| Formula | Case | Functional | Remark | Reaction energy (from the separated reactants to the adsorbed products) [eV] |
|---|---|---|---|---|
| bare Mo(110) slab | reaction Mo(CO)6 → Mo(CO)5* + CO* at a full inhibitor layer of hexafluoroacetylacetone (enol) (bound by Hhfac → C5HO2F6* + ½ H2; 2.6 per nm²), less one molecule per cell,, 1.54 nm² supercell | r²SCAN+rVV10 | not checked against measurements | -3.81 |